DFT results

Calculations on a 2D sheet of monoclinic Hf₃PtS₈ (space group P2/m) (layer count 1) with r²SCAN+D3(BJ) yield an enthalpy of formation of -1.43 eV/atom.

With EAM (force field), we obtain for the (001) surface of TaW2Mo8 (space group C2/m) (5.9 Å film) a surface energy of 2.90 J/m².

Calculations on the tetragonal NbVB (001) surface (space group I4/mmm) (13.0 Å thick) with rVV10+SOC yield a density of states within about 0.2 eV of the Fermi energy of 0.784 states/eV per atom.

With HSE06, we obtain for the (100) surface of Co4Ni5 (space group I4/mmm) (3.7 Å film) a magnetization M of 1.33 μB per atom.